Simulation summary

1. RbLiMgO2 (space group C2/m): PBEsol theoretical smallest valence-to-conduction band gap at the same k-point 3.441 eV
2. magnesium boron nitride (space group P4/mmm), (001) plane strained biaxially by +1.6%: HSE06 theoretical smallest valence-to-conduction band gap at the same k-point 1.427 eV